| formula | symmetry | system | method | remark | κ_L reduction at 300 K [%] | increase in thermal resistivity at 300 K [m K/kW] |
|---|---|---|---|---|---|---|
| monoclinic Ga₂O₃ | - | substitutional As on the O site, threefold-coordinated O site with two tetrahedral Ga neighbors, +1 charge state, free-carrier scattering neglected, defect concentration 1×10²⁰ cm⁻³, directionally averaged | PBEsol (partly with r2SCAN force constants) + T-matrix and Boltzmann transport | the same calculation in r2SCAN missed its lab check on dopants that give free carriers; the defect's scattering is probably a little low; probably a little high, from the phonon mesh | 25 | 20 |
| monoclinic HfO₂ | - | vacant O lattice site, four-coordinate oxygen site, q = +2, without phonon-carrier scattering, defect density 1 × 10²⁰ cm⁻³, orientational average | HSE06 (partly with r2SCAN force constants) + T-matrix and Boltzmann transport | the same calculation in r2SCAN missed its lab check on dopants that give free carriers; the defect's scattering is probably a little low; the host's anharmonic force constants fit less well than usual; a lower structure may have been missed; this charge state may not be the stable one | 23 | 23 |
| 4H-CSi | - | substitutional Be on the Si site, 4H, hex. Si site, net charge -2, 1E+20 defects/cc, excl. free-carrier scattering, orientation avg. | HSE06 (partly with r2SCAN force constants) + T-matrix and Boltzmann transport | the same calculation in r2SCAN missed its lab check on dopants that give free carriers; the defect's scattering is probably a little low; the change in the bonds probably reaches beyond the atoms calculated | 22 | 0.61 |
| alpha-Al₂O₃ | R3̄c, No. 167 | substitutional Mn on the Al site, q = +1, S = 3/2, n_def = 1×10²⁰ cm⁻³, without phonon–carrier scattering, orientational average | r2SCAN + T-matrix and Boltzmann transport | this method missed its lab check on dopants that give free carriers; the defect's scattering is probably a little low; leaves out scattering by the defect's spin or reorientation | 8.2 | 2.3 |